With r2SCAN meta-GGA, we obtain for Ba3 Fe2 Ni1 O9 [P63mc] a formation energy of -2.13 eV/atom.

Calculations on Ni1 O2 Rb1 [I-42d] with r²SCAN+U yield a density of 4.56 g/cm³ and an energy above competing phases of 48 meV/atom.

Calculations on Na1 O8 V4 [Pm] with r²SCAN+U yield a largest atomic moment of 1.14 μB, a magnetisation of 0.00 T and a lead of parallel spins over the best other order of -20.8 meV per magnetic atom.

With r2SCAN meta-GGA, we obtain for NdScO3 (neodymium scandate) [Cmcm] a density of 6.19 g/cm³. When NdScO3 (perovskite, Pnma) is measured, the density is 6.122 g/cm³ (from unit-cell volume).

Calculations on CeIr4B4 [P42/n] with r2SCAN meta-GGA yield a density of 13.55 g/cm³, a cohesive energy of 6.99 eV/atom and a states at Fermi level of 0.42 per eV per atom.

With r2SCAN meta-GGA, we obtain for Sr3Ni2O5Cl2 [I4/mmm] a formation energy of -2.20 eV/atom.

Calculations on C5 Nb3 Ti1 W1 [R3m] with DFT (PBE) yield a shear modulus of 201 GPa and a Young's modulus of 493 GPa.

Calculations on Cr3 Mo2 Si1 [P63/mmc] with r2SCAN meta-GGA yield a formation energy of -0.05 eV/atom.

Calculations on F4 Li2 Mn1 [P21/c] with r²SCAN+U yield a largest atomic moment of 4.25 μB, a magnetisation of 0.00 T and a lead of parallel spins over the best other order of -12 meV per magnetic atom.

With r²SCAN+rVV10, we obtain for rock-salt thallium iodide a formation energy of -0.70 eV/atom. Measurements on TlI (Cmcm) find a formation enthalpy of -31.1 kcal/mol (298 K).

Calculations on Li2SnN2 [P-3m1] with HSE06 hybrid DFT yield a calculated band gap of 3.31 eV.

Calculations on Cl1 Cr1 Se1 [R3m] with r2SCAN meta-GGA yield a formation energy of -1.15 eV/atom.

Calculations on VZn6 [C2/m] with r2SCAN meta-GGA yield a magnetic moment of 0.00 μB/atom.

Calculations on Al1 B4 N1 O6 [F-43m] with DFT (PBE) yield a density of 3.24 g/cm³, an energy above competing phases of -18 meV/atom and a cohesive energy of 6.72 eV/atom.

With r2SCAN meta-GGA, we obtain for Ag1 Ge1 Sr1 [R32] a magnetic moment of 0.00 μB/atom.

With DFT (PBE), we obtain for Er1 Ge1 Pd1 [Pnma] (remark: 4f levels left out) a calculated band gap of 0.00 eV.